When the oxidation of the Ge–Ge bond in the germanium cluster model Ge(GeH3)3–GeH3 by peracetic acid in aqueous solution (3 extra explicit waters, c(etchant) = 1 mol/L, oxidation in one step) is calculated with LC-ωPBE-D3(BJ)/SMD//B3LYP-D4 (remark: this method missed its lab check; the change with temperature is unreliable; B3LYP-D4 and ωB97M-V disagree, so the saddle may be misplaced; ωB97M-V's barriers for Ge and SiGe are far above those from measured etch rates), the log10 of the pseudo-first-order Eyring rate constant per bond in s⁻¹ at 80 °C and 1 mol/L etchant is -14.5.
We ran ωB97M-V//ωB97X-D3(BJ) on the gas-phase dissociative electron attachment e⁻ + BCl2(NHtBu) → BCl(NHtBu)⁻ + Cl (remark: not checked against measurements) and found that its 0 K thermochemical limit for the reaction is 4.45 eV.
When LaPd2Si2 [I4/mmm] ((100) top surface, current in that plane and perpendicular to [010], single crystal with fully diffuse surfaces) is calculated with r2SCAN + a Boltzmann size-effect model (remark: not checked against measurements; its bulk resistivity comes from a calculation that missed its lab check), the film resistivity ρ at t = 5 nm, T = 295 K is 16.0 uOhm cm, the film resistivity ρ at t = 10 nm, T = 295 K is 13.4 uOhm cm and the film resistivity ρ at t = 20 nm, T = 295 K is 12.0 uOhm cm.
We ran r²SCAN on a Ga atom (bonded to 4 O; 3.49 Å from the defect) at interstitial H (charge -1; as a hydroxyl; nearest metals Ga at 2.4 Å, Ga at 2.6 Å, Ga at 2.6 Å, Ga at 2.8 Å and Zn at 2.8 Å) in amorphous ternary oxide containing gallium and zinc in a mole ratio of 5 to 1 (remark: such values missed their lab check; a learned potential made the glass; it may ionize in a larger cell; metals trap two of the electrons, and in HSE06 such forms are almost never as stable as charge +1; includes a lasting rearrangement of the glass) and found that its ⁷¹Ga quadrupole coupling C_Q (eQV_zz/h) is -9.7 MHz and its EFG tensor asymmetry is 0.65.